First-principles data

With BLYP, we obtain for a (1 1 0) slab of molybdenum nickel silicide (MoNiSi) in F-43m, No. 216 (film thickness 9.8 Å) a magnetization M of 0.24 μB per atom. With DFT (PBEsol), we obtain for a (100)-cut slab of Pd-Ni compound PdNi<sub>5</sub> (around 8 Å thick, {110} surface in the parent cubic setting) a magnetization M of 0.64 μB per atom. Calculations on a (11-20) slab of Co-Ag compound CoAg in P-6m2, No. 187 (film thickness 8.0 Å) with DFT (PBEsol) yield a magnetization M of 0.85 μB per atom. Calculations on the (100) surface of Sr2CoReO6 in I4/m (5.6 Å film) with DFT (PBE) (remark: not the ground state) yield a magnetization M of 0.20 μB per atom.